Calculated properties

compound  symmetry  system  functional  remark  ²⁷Al isotropic hyperfine coupling constant [MHz]  axial part b of the aluminum-27 hyperfine interaction (A∥ = A_iso + 2b) [MHz]
wurtzite AlN  P63mc  nitrogen vacancy, charge +2, spin 1/2, about C3v symmetry, nucleus: Al with 4 N at 1.86 to 1.93 Å, 5.1 Å from the atom with the most spin, mean of 3 alike  r2SCAN on HSE06 geometries  the isotropic part lacks core polarization  3.31  0.49
alpha-Al2O3  -  carbon-vacancy pair (C(Al)–V(Al)), charge 0, spin 1, about C1 symmetry, nucleus: Al with 6 O at 1.89 to 1.95 Å, part of the defect, 3.71 Å from the atom with the most spin  PBEsol on HSE06 geometries  the ground state is unsure; the isotropic part lacks core polarization  -0.27  0.18